Calculated properties

the reaction CCHC* → CHC* + C* on Rh(111) precovered with 4.0 C per nm², 1.01 nm² cell / r2SCAN+rVV10//rev-vdW-DF2 (remark: the same calculation in rev-vdW-DF2 missed its lab check on clean surfaces' barriers; the layer rearranges into a higher form than its reference, and a lower one may exist; the slab's lower magnetic state isn't used) / activation barrier from the adsorbed reactant: 1.47 eV / reverse activation barrier from the separately adsorbed products: 0.99 eV / energy of the transition state less that on the clean surface, both relative to the gas: 0.98 eV
the reaction Mo(C2H5)Cp2Cl* → Mo(C2H4)Cp2Cl* + H* on Mo(110) / optB88-vdW//rev-vdW-DF2 (remark: the same calculation in rev-vdW-DF2 missed its lab check; an adsorbate's ring lies on the surface, and has nearly left its metal; the barrier may be far too high, as the path may not begin at the reactant's lowest pose) / activation barrier from the adsorbed reactant: 0.53 eV